Computed values

According to PET-MAD-S 1.6 (machine-learned potential), Mg6SnSiNF (F-43m) has a longitudinal speed of sound in a polycrystal of 6.221 km/s, a transverse speed of sound in a polycrystal of 3.615 km/s and an elastic Debye temperature of 471.6 K.